DFT results

BaFe2S4 [I4/m, No. 87], (100) surface plane, 3.6 Å film | RPBE (remark: doubtful: it includes the strain energy of another functional's geometry) | γ_surf 0.06 J m⁻²
SnPtS2Se2 [P3m1, No. 156], Sb at the Sn position, 1 in 4 | PBE (remark: doubtful: it includes the strain energy of another functional's geometry) | substitution energy 0.77 eV